1. proton dissociation step [Ru(NH₃)₄(H₂O)₂]^2+ <=> [Ru(NH₃)₄(OH)(H₂O)]^+ + H^+ in water: PBE0-D3(BJ)/SMD//B3LYP-D4 with no outer waters and a literature proton hydration energy (remark: the same calculation in ωB97M-V/SMD missed its lab check; the method's mean absolute error on like measurements is 4.1 log units) pKa value at 25 °C 16.0
2. aqueous acid–base equilibrium [As(OH)₃] ⇌ H⁺ + [AsO(OH)₂]⁻: ωB97M-V/SMD//B3LYP-D4 with 12 explicit outer waters (remark: this method missed its lab check; the method's mean absolute error on like measurements is 1.6 log units; a structure keeps a stray imaginary mode) pKa value at 25 °C 9.1, ΔG° of reaction at 25 °C 51.8 kJ mol⁻¹
3. aqueous acid–base equilibrium [HfF₂(OH)₂(H₂O)₂] ⇌ H⁺ + [HfF₂(OH)₃(H₂O)]⁻: PBE0-D3(BJ)/SMD//B3LYP-D4 with no outer waters and a literature proton hydration energy (remark: the same calculation in ωB97M-V/SMD missed its lab check; the method's mean absolute error on like measurements is 4.1 log units) pKa value at 25 °C 9.0
4. the aqueous equilibrium C5H9NO4 ⇌ C5H8NO4⁻ + H⁺, ligand, in any protonation state: L-glutamate: ωB97M-V/SMD//B3LYP-D4 with no outer waters and a literature proton hydration energy (remark: this method missed its lab check; the method's mean absolute error on like measurements is 3.0 log units) pKa value at 25 °C 3.9, ΔG° of reaction at 25 °C 22.1 kJ mol⁻¹
5. deprotonation of [Zn(C₂O₄)(H₂O)₄] in water to give [Zn(C₂O₄)(OH)(H₂O)₂]⁻, H₂O and H⁺, ligand, in any protonation state: oxalate: r2SCAN-D4/SMD//B3LYP-D4 with no outer waters and a literature proton hydration energy (remark: the same calculation in ωB97M-V/SMD missed its lab check; the method's mean absolute error on like measurements is 4.0 log units) pKa value at 25 °C 9.6
6. deprotonation of aqueous [Ru(NH₃)₄(H₂O)₂]³⁺ to give [Ru(NH₃)₄(OH)(H₂O)]²⁺ and H⁺: ωB97M-V/C-PCM//B3LYP-D4 with no outer waters and a literature proton hydration energy (remark: the same calculation in ωB97M-V/SMD missed its lab check) pKa value at 25 °C -5.7
7. the aqueous equilibrium [Ni(C2H3N3)(H2O)5]²⁺ ⇌ [Ni(C2H2N3)(H2O)5]⁺ + H⁺, ligand, in any protonation state: 1,2,4-triazole: PBE0-D3(BJ)/SMD//B3LYP-D4 with 12 explicit outer waters (remark: the same calculation in ωB97M-V/SMD missed its lab check; the method's mean absolute error on like measurements is 2.2 log units) pKa value at 25 °C 4.5
8. deprotonation of [Sb(C₄H₄O₆)(OH)(H₂O)] in water to give [Sb(C₄H₃O₆)(OH)]⁻, H₂O and H⁺, ligand, in any protonation state: L-tartrate: PBE0-D3(BJ)/SMD//B3LYP-D4 with no outer waters and a literature proton hydration energy (remark: the same calculation in ωB97M-V/SMD missed its lab check; the method's mean absolute error on like measurements is 4.1 log units) pKa value at 25 °C 4.2
9. proton dissociation step [YF(H₂O)₇]^2+ <=> [YF(OH)(H₂O)₆]^+ + H^+ in water: r2SCAN-D4/SMD//B3LYP-D4 with 12 explicit outer waters (remark: the same calculation in ωB97M-V/SMD missed its lab check; the method's mean absolute error on like measurements is 2.6 log units) pKa value at 25 °C 4.7
10. aqueous equilibrium C6H6O7²⁻ ⇌ C6H5O7³⁻ + H⁺, ligand, in any protonation state: citrate: PBE0-D3(BJ)/SMD//B3LYP-D4 with 12 explicit outer waters (remark: the method's mean absolute error on like measurements is 1.6 log units) pKa value at 25 °C 6.7
11. deprotonation of [Zn(C₄H₄O₆)(H₂O)₅] in water to give [Zn(C₄H₄O₆)(OH)(H₂O)₃]⁻, H₂O and H⁺, ligand, in any protonation state: L-tartrate: ωB97M-V/C-PCM//B3LYP-D4 with no outer waters and a literature proton hydration energy (remark: the same calculation in ωB97M-V/SMD missed its lab check) pKa value at 25 °C 11.6
12. proton dissociation step [Ni(NH₃)(H₂O)₅]^2+ <=> [Ni(NH₃)(OH)(H₂O)₄]^+ + H^+ in water: r2SCAN-D4/SMD//B3LYP-D4 with no outer waters and a literature proton hydration energy (remark: the same calculation in ωB97M-V/SMD missed its lab check; the method's mean absolute error on like measurements is 4.0 log units) pKa value at 25 °C 11.9